Computed values

## CH2 adsorbed on Rh(211)
rev-vdW-DF2 results
shortest bond from adsorbate C to surface Rh: 2.01 Å
C-H bond length within the adsorbate: 1.10 Å